First-principles data

Q: What does ωB97M-V without VV10//ωB97X-D3(BJ) give for gaseous SnMe3(Me-amd) (name: (N,N'-dimethylacetamidinato)trimethyltin)?
A: The μ_tot is 1.71 D.

Task: estimate the r2SCAN+rVV10//rev-vdW-DF2 result for surface decomposition of CH2CHCHC* to CHCHCHC* + H* on the Al termination of θ-CuAl2(001) (remark: not checked against measurements).
Answer: reaction energy E_rxn, non-interacting separate adsorbates 0.62 eV

Task: estimate the ωB97X-D3(BJ) result for gaseous YMe3 (name: trimethylyttrium).
Answer: Y–C interatomic distance (central atom to ligand) 2.348 Å, min ∠C-Y-C 114 ° and maximum C–Y–C valence angle 115 °

Q: What does r2SCAN give for a free-standing 1.89 nm thick (111) film of Al3Sc [Pm-3m] (8 atomic layers, with 3.5 H atoms/nm² adsorbed in an ordered layer on the top face)?
A: The N(E_F) per atom of the conductor is 0.303 states/(eV atom).

Q: What does r2SCAN give for an O atom (bonded to 4 In at 2.17 to 2.33 Å) in amorphous In-Ga-Zn oxide (In:Ga:Zn = 4:1:1) (defect-free, quenched sample 1) (remark: such values missed their lab check; a learned potential made the glass)?
A: The ¹⁷O quadrupole coupling constant (C_Q) is 2.42 MHz and the η (EFG) is 0.41.

Q: What does r2SCAN give for an In atom (neighbours O at 2.06, 2.14, 2.15, 2.22 and 2.24 Å; nearest metal Zn at 2.90 Å; 3.84 Å from the defect) at interstitial H (charge 0; as H on metal; nearest metals Zn at 1.8 Å, Zn at 1.8 Å, Zn at 2.9 Å, Zn at 3.1 Å and In at 3.6 Å) in amorphous In-Zn-O with In:Zn = 1:1 (remark: a learned potential made the glass; this form is never the stable one in HSE06)?
A: The integrated s spin density within the atom's PAW sphere is -0.003 electrons, the on-site p spin magnetisation within the PAW radius is -0.002 electrons and the d-orbital spin population in the atom's PAW sphere is 0.002 electrons.

Q: What does r2SCAN with semicore states give for an O atom (bonded to 1 In, 1 Ga and 1 Zn at 1.86 to 2.09 Å) in amorphous In-Ga-Zn oxide (In:Ga:Zn = 1:1:4) (defect-free, quenched sample 2) (remark: such values missed their lab check; a learned potential made the glass)?
A: The ¹⁷O quadrupole coupling constant (C_Q) is -3.87 MHz.

Task: estimate the PBEsol ΔSCF on HSE06 geometries result for an O atom (bonded to 2 Ge at 1.73 to 1.74 Å with an angle of 128°; 4.8 Å into the amorphous GeO2 from the interface) in a stack of GeO2/Ge(001) (remark: atoms' shifts narrowly missed their lab check; one small model of the interface).
Answer: O 1s XPS peak shift towards higher binding energy from the average position inside the amorphous GeO2 0.26 eV, initial-state contribution to the O 1s core-level shift relative to the mean line inside the amorphous GeO2 0.13 eV and O 1s binding-energy shift due to final-state effects (reference: average line inside the amorphous GeO2 film) 0.13 eV